Calculated properties

## tantalum palladium nickel telluride TaPdNiTe3 [P2_1/m, #11]
r²SCAN results
density of states within about 0.4 eV of the Fermi level: 0.442 states/eV per atom

## intermetallic Pd3In [Pm-3m, #221]
WC results
density of states within about 0.4 eV of the Fermi level: 0.730 states/eV per atom

## magnesium iron rhodium germanide Mg2FeRh4Ge [P4/mmm, #123], neutral V_{Mg} center (site 2 of 2), 32 atoms/cell
r²SCAN results
density of states within about 0.4 eV of the Fermi level: 0.330 states/eV per atom
spin polarisation near the Fermi level: 0.28 %
net spin moment of the cell: 18.57 μB
largest spin moment on one atom: 3.540 μB

## hafnium tantalum carbide HfTa3C4 [Cmmm, #65], neutral V_{C} center (next to 1 Hf and 5 Ta), 32 atoms/cell
HSE results
density of states within about 0.4 eV of the Fermi level: 0.226 states/eV per atom

## AgMnSnSe4 [Imma], neutral Sn interstitial, 28-atom cell
HSE results
density of states within about 0.4 eV of the Fermi level: 0.203 states/eV per atom
spin polarisation near the Fermi level: 44.07 %
net spin moment of the cell: 16.47 μB
largest spin moment on one atom: 4.279 μB

## calcium ruthenium rhodium silicide Ca2RuRh3Si4 [P-4m2, #115]
OFR2 results
density of states within about 0.4 eV of the Fermi level: 0.386 states/eV per atom

## indium selenide In3Se4 [R-3m, #166], Ca_{In} center (3-fold site), site fraction 1/12
rVV10 results
remark: doubtful
density of states within about 0.4 eV of the Fermi level: 0.205 states/eV per atom

## V2Mn3CoSi2 [R3m], Pt substituting for Co, 1 in 4
optB88-vdW results
density of states within about 0.4 eV of the Fermi level: 0.571 states/eV per atom

## intermetallic Ti3WCu2 [P4/mmm, #123], Pd_{Cu} center, dopant: Pd, 6.25%
r²SCAN+SOC results
density of states within about 0.4 eV of the Fermi level: 1.073 states/eV per atom

## magnesium nickel silicide Mg2NiSi [P6_3/mmc, #194]
v2-sregTM results
density of states within about 0.4 eV of the Fermi level: 0.304 states/eV per atom

## tantalum bismuth sulfide Ta3Bi2S6 [P6_3/mcm, #193], Mo_{Bi} center, site fraction 1/8
HSE results
density of states within about 0.4 eV of the Fermi level: 0.303 states/eV per atom
spin polarisation near the Fermi level: 11.79 %
net spin moment of the cell: 2.173 μB
largest spin moment on one atom: 3.005 μB

## hafnium(IV) telluride [P-3m1, #164], Ta_{Hf} center, 25% Ta doping, -2.4% biaxial strain in the (0001) plane
LDA (VWN) results
density of states within about 0.4 eV of the Fermi level: 0.402 states/eV per atom

## hafnium zirconium chromium nitride HfZr2Cr2N5 [C2/m, #12], neutral V_{N} center (next to 2 Cr, 1 Hf and 3 Zr), 30 atoms/cell
GGA-PBEsol results
density of states within about 0.4 eV of the Fermi level: 0.410 states/eV per atom
spin polarisation near the Fermi level: 5.80 %
net spin moment of the cell: 14.06 μB
largest spin moment on one atom: 2.220 μB

## intermetallic Ti5Ru4Cu [P4/m, #83]
HSEsol results
density of states within about 0.4 eV of the Fermi level: 0.429 states/eV per atom

## Y4SiAs2Se [I-4m2, #119], Bi_{Se} center, site fraction 1/8
GGA-PBEsol results
density of states within about 0.4 eV of the Fermi level: 0.247 states/eV per atom

## strontium silver copper germanide SrAgCuGe2 [I-4m2, #119], neutral V_{Sr} center, 25 atoms/cell
OFR2 results
density of states within about 0.4 eV of the Fermi level: 0.407 states/eV per atom

## La6As2P3Se [P-1, #2], Si_{As} center, site fraction 1/6
HISS results
density of states within about 0.4 eV of the Fermi level: 0.144 states/eV per atom

## intermetallic Ba2SrAu6 [P-31m, #162], neutral Sr_{Ba} center, 27 atoms/cell
mBEEF results
remark: doubtful: the average over energy may be far from the value at the Fermi level itself, and can even change the other way
density of states within about 0.4 eV of the Fermi level: 0.336 states/eV per atom

## yttrium bismuth telluride Y4BiTe3 [Cmmm, #65]
SOGGA11 results
density of states within about 0.4 eV of the Fermi level: 0.506 states/eV per atom

## L12 trinickel silicide, Fe_{Si} center, site fraction 1/8
r²SCAN results
density of states within about 0.4 eV of the Fermi level: 0.564 states/eV per atom
spin polarisation near the Fermi level: -31.03 %
net spin moment of the cell: 7.543 μB
largest spin moment on one atom: 3.338 μB

## Ni6Zn2C [P4/mmm]
GGA-PBEsol results
remark: doubtful: the average over energy may be far from the value at the Fermi level itself, and can even change the other way
density of states within about 0.4 eV of the Fermi level: 0.627 states/eV per atom

## niobium tungsten telluride NbWTe4 [P-3m1, #164]
r²SCAN-L results
density of states within about 0.4 eV of the Fermi level: 0.466 states/eV per atom

## LaRhAsO [P4/nmm, #129]
HSE results
density of states within about 0.4 eV of the Fermi level: 0.384 states/eV per atom

## iron cobalt germanide Fe6CoGe [P4/mmm, #123], neutral V_{Fe} center (site 1 of 3), 32 atoms/cell
GGA-PBEsol results
density of states within about 0.4 eV of the Fermi level: 0.871 states/eV per atom
spin polarisation near the Fermi level: -29.33 %
net spin moment of the cell: 58.27 μB
largest spin moment on one atom: 2.421 μB